First-principles data

CdAl2O4 (cadmium aluminate) (Imma, orthorhombic) | r2SCAN+rVV10 | formation enthalpy -2.57 eV/atom; vs experiment: CdAl2O4 (phase not stated): formation enthalpy -2.8413 eV/atom (298 K)
alpha-NbO2 (I41/a), -0.5% biaxial strain in the (001) plane | HSE06 | ε⊥ (normal to the (001) plane) 0.474 %
intermetallic MnFe4Al3 (P4/mmm, tetragonal), +2% uniaxial strain along [001] | PBEsol (remark: doubtful: the run may have ended in a false, metastable or unconverged electronic or spin state) | DOS within ~0.2 eV of EF 1.096 states/eV per atom | spin polarisation in the vicinity of the Fermi level 18.23 % | magneto-crystalline anisotropy energy per atom (positive values indicate an easy axis) 0.008 meV/atom | MAE density (easy axis if positive) 0.110 MJ/m³ | orbital contribution to the magnetic moment of the most magnetic element 0.016 μB
SnHg3Se4 (tin mercury selenide) (I-42m, tetragonal), +2% uniaxial strain along [100] | HSE06 | calculated bandgap energy 0.74 eV
HfV2Te4 (hafnium vanadium telluride) (Cm, monoclinic) | PBEsol | mean atomic volume 23.8 Å³ per atom
C12H16CdN2Se8 (C2/m) | rVV10 | me* 1.23 m0
wurtzstannite copper zinc silicon selenide, at 2 GPa | LDA | threshold energy for strong absorption (10 per micrometer) 2.242 eV | spectral reflectance at 589 nm 31.81 % | refractive index n (λ = 589 nm) 3.549 | optical extinction coefficient at a wavelength of 589 nm 0.356 | refractive index n (λ = 193 nm) 1.970 | optical extinction coefficient at a wavelength of 193 nm 2.151
NaIBr6 (P-1) | PBEsol | calculated bandgap energy 1.21 eV